tetragonal SrCoB in P4/nmm; GGA-PBEsol; λ⟨ω²⟩: 118 meV²; ωln: 23.4 meV
trigonal Mg₂Ir₃Ge in P-3m1; GGA-PBEsol; λ⟨ω²⟩: 43 meV²; ωln: 15.1 meV
orthorhombic CaAg in Cmcm; GGA-PBEsol; λ⟨ω²⟩: 42 meV²; ωln: 9.7 meV
tetragonal SrAu₄Cd₂ in I4/mmm; GGA-PBEsol; λ⟨ω²⟩: 30 meV²; ωln: 8.2 meV
ThB6 in Pm-3m; GGA-PBEsol; λ⟨ω²⟩: 1120 meV²; ωln: 28.8 meV
tetragonal HfGeSe in P4/nmm; GGA-PBEsol; λ⟨ω²⟩: 58 meV²; ωln: 17.9 meV
BaGe in Cmcm; GGA-PBEsol; λ⟨ω²⟩: 33 meV²; ωln: 9.6 meV
orthorhombic Lu₂CuSi₃ in Imm2; GGA-PBEsol; λ⟨ω²⟩: 177 meV²; ωln: 16.6 meV
cubic Sc₂Rh₆C in Fm-3m; GGA-PBEsol; λ⟨ω²⟩: 159 meV²; ωln: 21.4 meV
tetragonal InBi in P4/nmm; GGA-PBEsol; λ⟨ω²⟩: 24 meV²; ωln: 5.9 meV
hexagonal YCuSi in P6₃/mmc; GGA-PBEsol; λ⟨ω²⟩: 150 meV²; ωln: 17.0 meV
cubic SrMg in Pm-3m; GGA-PBEsol; λ⟨ω²⟩: 58 meV²; ωln: 10.6 meV
LuTi3H8 in Pm-3m; GGA-PBEsol; λ⟨ω²⟩: 722 meV²; ωln: 17.6 meV
rhombohedral Sc₂N in R-3m; GGA-PBEsol; λ⟨ω²⟩: 471 meV²; ωln: 33.5 meV
LaScCo4B4 in P4/mmm; GGA-PBEsol; λ⟨ω²⟩: 335 meV²; ωln: 27.3 meV
hexagonal ZrRh₆Si₄ in P-6m2; GGA-PBEsol; λ⟨ω²⟩: 154 meV²; ωln: 18.6 meV
tetragonal SnP in I4mm; GGA-PBEsol; λ⟨ω²⟩: 177 meV²; ωln: 17.1 meV
tetragonal HfAu₄ in I4/m; GGA-PBEsol; λ⟨ω²⟩: 21 meV²; ωln: 8.9 meV
tetragonal YPt₃Ge in P4mm; GGA-PBEsol; λ⟨ω²⟩: 70 meV²; ωln: 11.5 meV
ScNb3In2C2 in P3m1; GGA-PBEsol; λ⟨ω²⟩: 192 meV²; ωln: 22.9 meV
Lu3ScPb2Te2 in P3m1; GGA-PBEsol; λ⟨ω²⟩: 33 meV²; ωln: 10.7 meV
damiaoite (PtIn₂); GGA-PBEsol; λ⟨ω²⟩: 52 meV²; ωln: 10.2 meV
tetragonal Pd₂CdGa in P4/mmm; GGA-PBEsol; λ⟨ω²⟩: 64 meV²; ωln: 10.9 meV
orthorhombic Ca₂Pd₂Cd in Immm; GGA-PBEsol; λ⟨ω²⟩: 37 meV²; ωln: 11.5 meV; thermodynamic critical magnetic field at 0 K: 0 mT